Calculated properties

LDA gives InGaSb₂Se₂Te₄ (Pm) (remark: doubtful: it includes the strain energy of another functional's geometry) an enthalpy of mixing ΔH_mix from the R3m end members InSbSeTe₂ and GaSbSeTe₂ of 11.22 meV/atom.
rev-vdW-DF2 gives In₃GaSb₄Se₄Te₈ (Pm) (remark: doubtful: the cell and its end members may not have kept one structure) an enthalpy of mixing ΔH_mix from the R3m end members InSbSeTe₂ and GaSbSeTe₂ of 7.119 meV/atom.